Calculated properties

With r2SCAN on r2SCAN+rVV10 geometries, we obtain for a surface Ge atom (bonded to 3 Ge, and to Mg of the adsorbate; 0.2 Å below the adsorbate-free surface's top heavy atom; one of 2 alike) beside the adsorbed product of the step MgCp2 → Mg(C5H5)* + C5H5* on clean Ge(100)-p(2×2) surface with asymmetric dimers (coverage = 0.78/nm2) (remark: the product may have lower forms) a ground-state QTAIM charge of Ge of -0.35 e, a final-state Bader charge of Ge, including the core-hole charge of -0.57 e and a highest minus lowest initial-state Ge 3d5/2 core-level shift (CLS) among like atoms of 0.06 eV.
With r²SCAN, we obtain for the (F$_{\mathrm{O}}$–F$_{\mathrm{O}}$) defect complex in α-quartz germanium(IV) oxide (#152) (in the q = 0 charge state) a net atomic charge from Bader analysis for one Ge atom 4.5 Å from the center of the defect of 2.53 e and a ⟨q$_{Bader}$⟩ over 2 O atoms at 4.8 Å from the defect centre of -1.25 e.